Simulation summary

Calculations on near-interfacial V_O with a neighboring 2 O → 2 N substitution in the a-SiO$_2$/a-InGaZnO$_4$ stack (model 2) (3.2 angstroms inside the InGaZnO$_4$ (amorphous) from interface 1) with TASK (remark: one site in one model; a metastable level in HSE06; the glass itself may hold the carrier; the defect moves or rebonds away from this site; includes a wider rearrangement of the stack; the same calculation in HSE06 missed its lab check) yield a +3/+2 trap level above the valence band edge of amorphous InGaZnO$_4$ of 1.53 eV.

Calculations on an O vacancy near the interface of amorphous Al2O3 on amorphous InGaZnO4 (2.0 Å into the amorphous Al2O3 from interface 2) with DFT-r2SCAN (remark: one site in one model; one charge is only metastable; the same calculation in HSE06 missed its lab check) yield a +1/0 trap level above the valence band edge of amorphous InGaZnO$_4$ of 2.06 eV.